NiSi (Pnma), C-H pair (C off-centre on a vacant Ni site and interstitial H), MnP type structure, 96-site supercell, 3.95 Å apart, sharing no host neighbours, C beside 4 Si and 1 Ni, H beside 3 Ni and 1 Si
functional: r2SCAN
shortest H-Ni distance: 1.69 Å